Calculations on the tetragonal lanthanum oxychloride (001)/bcc niobium(110) interface with r2SCAN+rVV10 (remark: this method missed its lab check) yield an out-of-plane static permittivity of the film's bulk crystal of 10.5 and an electronic contribution to the film material's bulk dielectric constant along the normal of 3.95.